Simulation summary

Ca3Cu3Ga6Sn2Si (C2) (pressure: 9 GPa) was studied in DFT-PBEsol, where its volume equals 17 Å³/atom.